Simulation summary

Na2HCl, slab model of the (11-20) surface, ~7 Å thick ({110} of the parent cubic lattice), outermost Cl replaced by Br | DFT (LDA) | electron affinity 2.03 eV